First-principles data

We ran LDA on La2Au6SnSiAl2 (space group No. 12) (remark: doubtful: it includes the strain energy of another functional's geometry) and found that its energy of mixing from LaAu3SiAl and LaAu3SnAl in the P2/m structure is 13.59 meV/atom.